First-principles data

amorphous In-Ga oxide (In:Ga = 2:1), O atom (bonded to 2 In and 1 Ga; 3.89 Å from the defect) at an O vacancy holding one H (charge -1; as H on metal; the missing O was bonded to 2 In and 1 Ga; nearest metals Ga at 1.5 Å, In at 2.0 Å, In at 2.6 Å, In at 3.2 Å and Ga at 3.2 Å)
functional: r2SCAN
remark: such values missed their lab check; a learned potential made the glass; it may ionize in a larger cell; metals trap two of the electrons, and in HSE06 such forms are almost never as stable as charge +1
¹⁷O quadrupolar coupling constant C_Q: 4.12 MHz
ηQ: 0.63

amorphous Ga-Zn-O with Ga:Zn = 1:2, O atom (of a hydroxyl; neighbours Ga at 1.85 Å (which has 4 O), Zn at 2.00 Å (4 O), Zn at 2.32 Å (5 O); H at 1.002 Å; 1.0 Å from the defect) at interstitial H (charge +1; as a hydroxyl; nearest metals Zn at 2.2 Å, Ga at 2.5 Å, Zn at 2.5 Å, Zn at 2.9 Å and Ga at 3.0 Å)
functional: LAK on r²SCAN geometries
remark: such values missed their lab check; a learned potential made the glass; the sign means little, as η is near 1
¹⁷O quadrupolar coupling constant C_Q: -4.87 MHz
ηQ: 0.95

amorphous In-Zn-O with In:Zn = 2:1, O atom (bonded to 2 In and 2 Zn; 2.78 Å from the defect) at an O vacancy with one H 3.3 Å away (charge -1; as H on metal; the missing O was bonded to 3 In and 1 Zn; the metals nearest to the vacant site are In at 1.8 Å, In at 1.9 Å, In at 2.0 Å, In at 3.4 Å and In at 3.5 Å)
functional: HSE06 on r²SCAN geometries
remark: such values missed their lab check; a learned potential made the glass; metals trap two of the electrons, and in HSE06 such forms are almost never as stable as charge +1
¹⁷O quadrupolar coupling constant C_Q: -2.62 MHz

amorphous InGaZnO_x (In/Ga/Zn molar ratio 1/2/1), O atom (bonded to 2 In and 1 Ga; 3.11 Å from the defect) at an O vacancy with one H 3.3 Å away (charge -1; as H on metal; the missing O was bonded to 2 Ga and 1 Zn; the metals nearest to the vacant site are In at 1.5 Å, Ga at 1.8 Å, Zn at 2.1 Å, In at 3.2 Å and Ga at 3.3 Å)
functional: LAK on r²SCAN geometries
remark: such values missed their lab check; a learned potential made the glass; metals trap two of the electrons, and in HSE06 such forms are almost never as stable as charge +1
¹⁷O quadrupolar coupling constant C_Q: 4.24 MHz

a-InGaZnO4 obtained at a quenching rate of 270 K ps⁻¹, O atom (bonded to 3 In and 1 Zn; 2.54 Å from the defect) at an O vacancy holding one H (charge -1; as H on metal; the missing O was bonded to 1 In, 1 Ga and 2 Zn; nearest metals Ga at 1.7 Å, Zn at 1.9 Å, In at 2.1 Å, Zn at 2.2 Å and Zn at 3.4 Å)
functional: HSE06 on r²SCAN geometries
remark: such values missed their lab check; a learned potential made the glass; metals trap two of the electrons, and in HSE06 such forms are almost never as stable as charge +1
¹⁷O quadrupolar coupling constant C_Q: -2.59 MHz

amorphous Ga2O3 (a-Ga2O3), O atom (bonded to 3 Ga; 2.97 Å from the defect) at an O vacancy (charge +2; the missing O was bonded to 3 Ga; nearest metals Ga at 2.0 Å, Ga at 2.2 Å, Ga at 2.6 Å, Ga at 3.1 Å and Ga at 3.4 Å)
functional: LAK on r²SCAN geometries
remark: such values missed their lab check; a learned potential made the glass
¹⁷O quadrupolar coupling constant C_Q: 4.34 MHz

amorphous In-Ga-O with In:Ga = 1:2, O atom (bonded to 1 In and 2 Ga; to 2 In and 2 Ga without the defect; 3.15 Å from the defect) at interstitial H (charge +1; as a hydroxyl; nearest metals Ga at 2.4 Å, Ga at 2.5 Å, In at 3.0 Å, Ga at 3.2 Å and Ga at 3.3 Å)
functional: LAK on r²SCAN geometries
remark: such values missed their lab check; a learned potential made the glass; includes a lasting rearrangement of the glass
¹⁷O quadrupolar coupling constant C_Q: 4.19 MHz

amorphous In-Ga-Zn oxide (In:Ga:Zn = 3:2:1), O atom (bonded to 3 In and 1 Ga at 1.92 to 2.40 Å), defect-free, quenched sample 6
functional: LAK on r²SCAN geometries
remark: such values missed their lab check; a learned potential made the glass
¹⁷O quadrupolar coupling constant C_Q: 3.14 MHz